Computed values

## CuZrHf (space group I4mm, #107), (100)-oriented surface, 9.5 Å film
PBEsol results
electronic density of states near the Fermi level (within about 0.2 eV): 0.970 states/eV per atom

## VNb3 (space group Pmma, #51), (100)-oriented surface, 9.6 Å film
r²SCAN results
electronic density of states near the Fermi level (within about 0.2 eV): 0.997 states/eV per atom

## Ta3Hf (space group Cmmm, #65), (010)-oriented surface, 9.5 Å film
PBEsol results
electronic density of states near the Fermi level (within about 0.2 eV): 1.554 states/eV per atom

## NiAl3 (nickel trialuminide) (space group C2/m, #12), (010)-oriented surface, 4.2 Å film
PBEsol results
remark: doubtful: the average over energy may be far from the value at the Fermi level itself, and can even change the other way
electronic density of states near the Fermi level (within about 0.2 eV): 0.484 states/eV per atom

## L10-ordered GaMn, (110)-oriented surface, 3.8 Å film
r²SCAN results
electronic density of states near the Fermi level (within about 0.2 eV): 0.644 states/eV per atom
near-EF spin polarization: -29.93 %
maximum local spin moment: 3.892 μ_B

## WAsBr (space group Pm), sheet, 1 layer
rev-vdW-DF2 results
remark: doubtful
electronic density of states near the Fermi level (within about 0.2 eV): 0.310 states/eV per atom

## TiHfGeSi3 (space group C2, #5), (100)-oriented surface, 8.6 Å film
optB88-vdW results
electronic density of states near the Fermi level (within about 0.2 eV): 0.474 states/eV per atom

## IrNbSi (space group Pnma, #62), (001)-oriented surface, 14.5 Å film
revPBE results
electronic density of states near the Fermi level (within about 0.2 eV): 0.636 states/eV per atom

## hcp nickel (space group P63/mmc, #194)
PBE results
electronic density of states near the Fermi level (within about 0.2 eV): 2.075 states/eV per atom
mean carrier speed at the Fermi energy: 2.056 10⁵ m/s
near-EF spin polarization: -83.33 %
maximum local spin moment: 0.604 μ_B
experiment: Ni (fcc, Fm-3m): ordered moment = 0.6 μB (for Ni, 0 K, neutron diffraction)

## purple gold (AuAl2), (111)-oriented surface, 6.9 Å film
r²SCAN results
electronic density of states near the Fermi level (within about 0.2 eV): 0.567 states/eV per atom

## Pd2SrAs2 (space group P4/nmm, #129), (100)-oriented surface, 6.7 Å film
optB86b-vdW results
electronic density of states near the Fermi level (within about 0.2 eV): 0.740 states/eV per atom

## C49 titanium disilicide
r²SCAN results
electronic density of states near the Fermi level (within about 0.2 eV): 0.242 states/eV per atom

## SbP (antimony monophosphide) (space group Aem2, #39)
LDA results
remark: doubtful
electronic density of states near the Fermi level (within about 0.2 eV): 0.105 states/eV per atom

## ZnLi, (111)-cut slab, about 11 Å thick
LDA (VWN) results
electronic density of states near the Fermi level (within about 0.2 eV): 0.376 states/eV per atom

## CoPdSi2 (space group P21), (001) surface, 14.0 Å film
PBE results
electronic density of states near the Fermi level (within about 0.2 eV): 0.437 states/eV per atom

## Ta3B2 (space group P4/mbm, #127), (100)-oriented surface, 9.3 Å film
PBE results
electronic density of states near the Fermi level (within about 0.2 eV): 0.526 states/eV per atom

## MoP (molybdenum monophosphide) (space group P-6m2, #187)
PBEsol results
electronic density of states near the Fermi level (within about 0.2 eV): 0.384 states/eV per atom
mean carrier speed at the Fermi energy: 6.316 10⁵ m/s

## NbTi2N3 (space group I4/mmm, #139), (001)-oriented surface, 12.8 Å film
LDA results
electronic density of states near the Fermi level (within about 0.2 eV): 0.476 states/eV per atom

## ZrGa2-type Al2Ti
PBEsol results
electronic density of states near the Fermi level (within about 0.2 eV): 0.441 states/eV per atom

## ReMoS4 (space group C2/m, #12), two-dimensional structure, 3 layers
PBE+D3(BJ) results
electronic density of states near the Fermi level (within about 0.2 eV): 0.457 states/eV per atom

## SnGa, (100)-cut slab, about 11 Å thick, with Pb for the outermost Sn
PW91 results
electronic density of states near the Fermi level (within about 0.2 eV): 0.556 states/eV per atom

## NiPtGe (space group Pmmn, #59), (100)-oriented surface, 7.0 Å film
RPBE results
electronic density of states near the Fermi level (within about 0.2 eV): 0.687 states/eV per atom

## TaN (tantalum(III) nitride) (space group P-62m, #189), (10-10)-oriented surface, 16.6 Å film
PBE results
electronic density of states near the Fermi level (within about 0.2 eV): 0.243 states/eV per atom

## CsCl-type ruthenium monosilicide (space group Pm-3m, #221), (110)-oriented surface, 10.2 Å film
LDA results
electronic density of states near the Fermi level (within about 0.2 eV): 0.385 states/eV per atom